Simulation summary

DFT-PBEsol predicts that scandium indium yttrium nitride (Sc3In3Y2N8) in #6 has an electron effective mass of 0.26 electron masses.
DFT-PBEsol gives rubidium gold iodide (RbAuI3) in #12 an electron effective mass of 0.17 electron masses.
DFT (LDA) gives ScSnGeSbSe5 in P3m1 an electron effective mass of 0.53 electron masses.
DFT-PBEsol gives cesium silver oxide (Cs3AgO) in #194 an electron effective mass of 0.59 electron masses.